Computed values

## Sc3GaAl4N8 (Cm), -1% biaxial strain in the (010) plane
MACE-MPA-0+D3(BJ) (machine-learned potential) results
strain energy: 1.840 meV per atom
mean biaxial stress (tension positive): -2.471 GPa

## cubic TiS2 (Fd-3m), -1.6% uniaxial strain along [001]
WC results
strain energy: 0.849 meV per atom
σ (uniaxial, tension positive): -0.939 GPa

## hexagonal Sn$_{2}$GePb (No. 187), -0.8% biaxial strain in the (10-10) plane
SevenNet-0 (machine-learned potential) results
strain energy: 0.425 meV per atom
mean biaxial stress (tension positive): -0.242 GPa

## orthorhombic C$_{3}$Si (No. 51), +1.5% biaxial strain in the (001) plane
SevenNet-l3i5 (machine-learned potential) results
remark: doubtful: it relaxed to a cell whose proportions differ from the given one's by over 8%
strain energy: 2.830 meV per atom
mean biaxial stress (tension positive): 3.776 GPa

## orthorhombic Mn$_{2}$Fe$_{2}$Pd$_{3}$ intermetallic (No. 44), +2.25% shear strain between [100] and [010]
PET-OMat-S (machine-learned potential) results
strain energy: 2.200 meV per atom
σ$_{shear}$: 2.317 GPa

## tetragonal Mg$_{5}$Zr$_{3}$ intermetallic (No. 139), -4.5% biaxial strain in the (001) plane, other dimensions held
EAM (force field) results
strain energy: 66.63 meV per atom
mean biaxial stress (tension positive): -12.42 GPa

## monoclinic Cd$_{2}$Sn$_{2}$AsSb$_{3}$ (No. 5), -2.25% biaxial strain in the (100) plane
DFT (r2SCAN) results
strain energy: 6.286 meV per atom
mean biaxial stress (tension positive): -1.346 GPa

## rhombohedral LaHgSbS (No. 166), -3.6% biaxial strain in the (0001) plane, other dimensions held
DFT (PBEsol) results
strain energy: 35.50 meV per atom
mean biaxial stress (tension positive): -6.037 GPa

## orthorhombic tantalum niobium boride TaNbB$_{3}$ (No. 38), +1% uniaxial strain along [010]
MACE-MPA-0 (machine-learned potential) results
strain energy: 0.977 meV per atom
σ (uniaxial, tension positive): 3.064 GPa

## monoclinic zirconium molybdenum tungsten nitride Zr$_{6}$MoWN$_{12}$ (No. 8), +1.5% uniaxial strain along [010], other dimensions held
DFT (PBEsol) results
strain energy: 2.953 meV per atom
σ (uniaxial, tension positive): 5.433 GPa

## rhombohedral hafnium indium carbide Hf$_{2}$In$_{2}$C (No. 166), +3% biaxial strain in the (0001) plane
PET-OMat-S (machine-learned potential) results
strain energy: 23.90 meV per atom
mean biaxial stress (tension positive): 6.155 GPa

## rhombohedral Hg$_{2}$Cd$_{3}$S$_{4}$Te (No. 160), +0.75% biaxial strain in the (10-10) plane
DFT (PBEsol) results
strain energy: 0.459 meV per atom
mean biaxial stress (tension positive): 0.492 GPa

## NbW3Mo (Fmm2), +2% uniaxial strain along [010]
DFT (PBEsol) results
remark: doubtful
strain energy: 6.111 meV per atom

## D03-ordered Fe$_{3}$Al, -2% biaxial strain in the (111) plane
EAM (force field) results
strain energy: 9.758 meV per atom
mean biaxial stress (tension positive): -6.396 GPa

## tetragonal Ta$_{5}$Pd$_{2}$ intermetallic (No. 139), +3.6% uniaxial strain along [100], other dimensions held
DFT (PBEsol) results
remark: doubtful
strain energy: 18.70 meV per atom

## tetragonal RuIn$_{3}$ intermetallic (No. 136), +3% biaxial strain in the (110) plane
DFT (r2SCAN) results
strain energy: 20.74 meV per atom
mean biaxial stress (tension positive): 4.743 GPa

## Be3Hg3SeTe5 (P3m1), -1% uniaxial strain along [0001]
DFT (r2SCAN) results
strain energy: 0.807 meV per atom
σ (uniaxial, tension positive): -0.952 GPa

## orthorhombic iron cobalt boride FeCoB$_{2}$ (No. 38), +2% biaxial strain in the (100) plane
PET-OMat-S (machine-learned potential) results
strain energy: 7.259 meV per atom
mean biaxial stress (tension positive): 7.156 GPa

## Nb5Mn4Ru (P4/mmm), +3% biaxial strain in the (001) plane, other dimensions held
DFT (PBEsol) results
strain energy: 41.67 meV per atom
mean biaxial stress (tension positive): 15.06 GPa

## In3Ga2As3Sb2 (Imm2), +3% uniaxial strain along [010]
MACE-MPA-0 (machine-learned potential) results
strain energy: 4.795 meV per atom
σ (uniaxial, tension positive): 1.724 GPa

## trigonal TaNbSi$_{3}$C$_{5}$ (No. 156), +2% uniaxial strain along [1-100]
SevenNet-0 (machine-learned potential) results
strain energy: 3.151 meV per atom
σ (uniaxial, tension positive): 4.324 GPa

## orthorhombic Ag$_{5}$Cu$_{3}$ intermetallic (No. 38), -0.8% uniaxial strain along [010]
EAM (force field) results
strain energy: 0.172 meV per atom
σ (uniaxial, tension positive): -0.460 GPa

## orthorhombic ordered W$_{0.75}$Mo$_{0.25}$O$_{3}$ (No. 25), +0.5% biaxial strain in the (010) plane
DFT (PBEsol) results
strain energy: 0.391 meV per atom
mean biaxial stress (tension positive): 1.162 GPa

## hexagonal barium strontium iodide Ba$_{2}$SrI$_{6}$ (No. 189), -0.8% uniaxial strain along [11-20]
DFT (r2SCAN) results
strain energy: 0.229 meV per atom
σ (uniaxial, tension positive): -0.207 GPa